1. bare non-crystalline Al2O3, surface Al atom (bonded to 3 O, and to C of the adsorbate; level with the adsorbate-free surface's top heavy atom) beside intact adsorbed InMe3, coverage 0.90 per nm²: r2SCAN ΔSCF on r2SCAN+rVV10 geometries (remark: its lab check passed, but had no case like this; one small patch, and a learned potential made the glass; partly dissociated, with a bond stretched by over 18%; its calibration, in a metal, may not carry over; at best metastable, as a reacted form is lower) Al 2p3/2 binding energy (referenced to the vacuum level of the adsorbate-free surface, calibrated to one measured line) 78.78 eV
2. bare AlN(10-10) surface, surface Al atom (bonded to 3 N, and to N of the adsorbate; level with the adsorbate-free surface's top heavy atom; one of 3 alike) beside the adsorbed product of the step Ti(NMe2)4 → Ti(NMe2)3* + NMe2*, coverage 1.08 per nm²: PBEsol ΔSCF on r2SCAN+rVV10 geometries (remark: its lab check passed, but had no case like this; its calibration, in a metal, may not carry over; the product may have lower forms) Al 2p3/2 binding energy (referenced to the vacuum level of the adsorbate-free surface, calibrated to one measured line) 77.79 eV